Calculated properties

[r2SCAN] NaLaSn2O6 [#225], at 10 gigapascals: lattice parameter along the a axis = 7.929 Å, ρ = 6.599 g cm⁻³, mean nearest-neighbour (NN) spacing = 2.147 Å, min. Na–1NN distance = 2.803 Å, maximum first-shell bond length around sodium = 2.803 Å, relative change in volume ΔV/V0 = -4.916 %